Within DFT-PBEsol, the (1 1 0) facet of Co-Pd compound Co₂Pd in I4/mmm (film thickness 3.7 Å) is found to have a surface energy of 2.33 J m⁻².
Within r2SCAN+D3(BJ), InBr₃ (indium bromide) in C2/m is found to have an average interlayer spacing of 6.348 Å.
Cd replacing In (CdIn) in InGaPSb in P3m1 (1 of 9 replaced) was studied in DFT (LDA), where its substitution energy equals 0.07 eV.
Within r2SCAN+rVV10, 1T-TaS₂ is found to have a N(E) within ~0.2 eV of EF of 0.450 states/eV per atom and an avg. Fermi velocity vF of 5.785 10⁵ m/s.
Within DFT-r2SCAN, the (11-20) facet of TiMoN (titanium molybdenum nitride) in P3m1 (film thickness 4.5 Å) is found to have a workfunction of 3.27 eV.
In the lab, bulk CdSe (α, P63mc) shows a band gap of 1.74 eV (298 K). Within PBE0@PBE, the (11-20) surface of wurtzite CdSe in P63mc (6.4 Å film) is found to have a calculated electronic band gap of 3.29 eV.
The (1 0 0) facet of NaZnP (sodium zinc phosphide) in P4/nmm (film thickness 12.0 Å) was studied in PBE+D3(BJ), where its calculated electronic band gap equals 0.78 eV.
The (1 0 0) facet of Fe-Co-Ni compound Fe₃CoNi₃ in Imm2 (film thickness 3.7 Å) was studied in MACE-MPA-0 (machine-learned potential), where its surface energy equals 2.28 J m⁻².
Within PBE+D3(BJ), a neutral Te-on-S antisite (TeS) in TiSTe in P3m1 (supercell of 27 atoms) is found to have a mean outward displacement of first-shell atoms from the defect site of 0.085 Å and a maximum change in position of a host atom of 0.096 Å.
Within DFT-r2SCAN, the (10-10) facet of VMoN₂ (vanadium molybdenum nitride) in P-3m1 (film thickness 7.2 Å) is found to have an average distance from each atom to its closest neighbor of 2.024 Å, a film thickness measured between the outermost atomic centers of 6.102 Å and a minimum nearest-neighbour distance of 1.961 Å.
A sheet of AlCl3 in C2/m (1 layer) was studied in r2SCAN+D3(BJ), where its VBM depth below vacuum equals 8.27 eV.
Within HSE06@PBE, a sheet of tetragonal BiOCl in P4/nmm (2 layers) is found to have an electron affinity (EA) of 4.54 eV.
The (1 0 0) facet of Co-Al compound Co₃Al₈ in C2/m (film thickness 8.0 Å) was studied in DFT-PBE, where its workfunction equals 3.98 eV.
Within PET-OMat-S (machine-learned potential), a neutral Co-on-V antisite in VCoSb in F-43m (24-atom cell, from the pure elements) is found to have an energy of formation of 0.74 eV.
The (110) surface of MgSnP2 in I-42d (4.2 Å film) was studied in SevenNet-0+D3(BJ) (machine-learned potential), where its surface energy equals 0.72 J m⁻².
The (0001) facet of Cu-Sn compound Cu₃Sn in P6₃/mmc (film thickness 4.2 Å) was studied in r2SCAN+SOC, where its N(E) within ~0.2 eV of EF equals 0.479 states/eV per atom.